Simulation summary

We ran DFT-LDA on AgAuSn8 (space group C222) (remark: doubtful: it includes the strain energy of another functional's geometry) and found that its mixing enthalpy with respect to Ccce AuSn4 and Ccce AgSn4 is -0.597 meV/atom.